| formula | symmetry | case | theory | remark | result |
|---|---|---|---|---|---|
| tetragonal ThGeSe | I4/mmm, no. 139 | neutral missing thorium atom, relative to the pure elements, supercell of 30 atoms | PBEsol | doubtful | E_f 5.07 eV |
| NbVO5 | Pmn21 | - | PBE | without LO-TO splitting | highest phonon wavenumber at q = 0 (without LO–TO splitting) 974 cm^-1 |
| rhombohedral BeSiP2 | R3m, no. 160 | neutral missing beryllium atom, 52-site supercell | mBJ | - | calculated largest spacing between adjacent energy levels near the Fermi level 0.452 eV; calculated HOMO-LUMO energy gap ΔE_HL 0.000 eV |
| monoclinic SnSi2O6 | C2, no. 5 | - | PBE+D3 | - | V/N 13.7 A^3/atom |